Computed values

| Compound | Symmetry | Method | Remark | Mixing enthalpy with respect to P21/m ScLaSe3 and P21/m InLaSe3 [meV per atom] |
|---|---|---|---|---|
| monoclinic scandium indium lanthanum selenide (ScInLa2Se6) | Pm, monoclinic | SCAN | doubtful: it includes the strain energy of another functional's geometry | 24.95 |